orthorhombic Cs7Au5O2 in No. 71, holes in the valence band by HSE06 + SOC -> S at carrier concentration 1e+18 cm⁻³ and T = 900 K 694 μV/K, S at carrier concentration 1e+19 cm⁻³ and T = 900 K 495 μV/K, S at carrier concentration 1e+20 cm⁻³ and T = 900 K 296 μV/K, S at carrier concentration 1e+21 cm⁻³ and T = 900 K 89 μV/K
orthorhombic SrAu2SnSe4 in No. 23, electron transport by HSE06 + SOC -> S at carrier concentration 1e+18 cm⁻³ and T = 900 K -625 μV/K, S at carrier concentration 1e+19 cm⁻³ and T = 900 K -430 μV/K, S at carrier concentration 1e+20 cm⁻³ and T = 900 K -252 μV/K, S at carrier concentration 1e+21 cm⁻³ and T = 900 K -111 μV/K